First-principles data

At the LAK ΔSCF on r2SCAN geometries level, a Hf atom (bonded to 7 O at 2.04 to 2.27 Å; bonded to the added O; 3.2 Å into the amorphous HfO2 from the electrode's outer plane) at interstitial O (1.5 Å into the amorphous HfO2 from the electrode's outer plane) in a stack of sandwich of non-crystalline HfO2 between TiN(001) slabs (oxygen content raised by 5.2 atoms per nm²) (remark: atoms' shifts narrowly missed their lab check; one small model of the interface; the stack has a lower, rebuilt form; includes a wider rearrangement of the stack; atoms move off their sites; the shift's zero is unsure by a few tenths of an eV; the frozen core made Hf's shifts 21% too large in test molecules) shows an E_B(Hf 4f) − ⟨E_B⟩(Hf 4f in defect-free amorphous HfO2, 3–5.5 Å from the metal) of -0.26 eV.
At the optB88-vdW//rev-vdW-DF2 level, adsorbed Al(CH3)3 on Rh(111) with preadsorbed Cl at 6.0 atoms/nm² (1.01 nm² cell) (remark: the same calculation in rev-vdW-DF2 missed its lab check on clean surfaces; the layer rearranges into a higher form than its reference, and a lower one may exist) shows an adsorption energy ΔE_ads (exothermic negative) of -1.58 eV and a ΔE_ads relative to the clean surface (positive = weaker adsorption) of 0.58 eV.